DFT results

DFT-r2SCAN run on In2 Mo1 O3 (P-1) (remark: the magnetic order is undecided) finished: largest atomic moment = 0.08 μB, magnetisation = 0.02 T, size of the spin polarisation at Fermi level = 14 %, lead of parallel spins over the best other order = 1 meV per magnetic atom